{"formula": "CaTi11O20", "sg": "#2", "xc": "r2SCAN+U", "energy above hull [meV/atom]": 19, "density [g/cm³]": 4.13}